Simulation summary

| Formula | Symmetry | Case | Functional | Remark | Result |
|---|---|---|---|---|---|
| fluorite-type cobalt disilicide | Fm-3m, cubic | - | PBEsol | - | electronic density of states near the Fermi level (within about 0.2 eV) 0.338 states/eV per atom; ⟨vF⟩ 7.527 10⁵ m/s |
| GaAl3 | - | (100) film, about 13 Å thick ({211} on the underlying cubic axes), with Ge for the outermost Ga | PBE | doubtful: the k-mesh, or the interpolation on it, may be too coarse | electronic density of states near the Fermi level (within about 0.2 eV) 0.375 states/eV per atom |
| Ta2Co | I4/mcm, tetragonal | (101) surface, 3.9 Å film | r²SCAN | - | electronic density of states near the Fermi level (within about 0.2 eV) 1.212 states/eV per atom |
| Re2C | P6_3/mmc, hexagonal | (10-10) surface, 5.0 Å film | PBE | - | electronic density of states near the Fermi level (within about 0.2 eV) 0.674 states/eV per atom |
| manganese | Fm-3m, cubic | (311) surface, 13.6 Å film | PBE | doubtful | electronic density of states near the Fermi level (within about 0.2 eV) 1.452 states/eV per atom |
| epsilon-tantalum nitride | P-62m, hexagonal | (10-10) surface, 10.5 Å film | optB88-vdW | - | electronic density of states near the Fermi level (within about 0.2 eV) 0.452 states/eV per atom |
| Ti2Cu | I4/mmm, tetragonal | (100) surface, 5.8 Å film | vdW-DF-C09 | - | electronic density of states near the Fermi level (within about 0.2 eV) 1.380 states/eV per atom |
| Ti | - | (0001) film, about 9 Å thick, with Ag for the outermost Ti | PBE | - | electronic density of states near the Fermi level (within about 0.2 eV) 1.072 states/eV per atom |